With HSE06+D3(BJ), we obtain for TiVBr6 (space group P-31m) an elastic stiffness constant C44 of 5.63 GPa, a maximum zone-centre vibrational frequency of the computational cell of 329.1 cm-1, a largest atomic spin magnetic moment of 2.425 μB and a VRH Poisson's ratio of 0.249.
Calculations on Sn6S5Se (space group P-3m1, #164) with MACE-MPA-0 (machine-learned potential) yield an elastic stiffness constant C44 of 33.24 GPa, a VRH Poisson's ratio of 0.336, a longitudinal sound speed in the polycrystalline material of 4.010 km/s, a polycrystalline transverse sound velocity of 1.994 km/s and an elastic-constant Debye temperature TD of 226.1 K.
With SG4, we obtain for Sr3BiBr3 (space group Pm-3m, #221) an elastic stiffness constant C44 of 10.58 GPa, a VRH Poisson's ratio of 0.244, a longitudinal sound speed in the polycrystalline material of 3.282 km/s, a polycrystalline transverse sound velocity of 1.910 km/s and an elastic-constant Debye temperature TD of 188.1 K.
With r²SCAN, we obtain for MgTaCu2 (space group Fm-3m, #225) an elastic stiffness constant C44 of 93.26 GPa, a VRH Poisson's ratio of 0.302, a longitudinal sound speed in the polycrystalline material of 4.930 km/s, a polycrystalline transverse sound velocity of 2.623 km/s and an elastic-constant Debye temperature TD of 356.9 K.